DFT results

- YPd5Ag4(1 5 1) (space group #65): r²SCAN work function 4.32 eV